Q: What does revPBE give for an isolated sheet of Pt3SeS5 (remark: doubtful: it includes the strain energy of another functional's geometry)?
A: The energy of mixing from PtSe2 and PtS2 as such sheets is 4.806 meV/atom.

Q: What does HSE06 give for an isolated sheet of Pt3Se4S2 (remark: doubtful: it includes the strain energy of another functional's geometry)?
A: The energy of mixing from PtSe2 and PtS2 as such sheets is 4.872 meV/atom.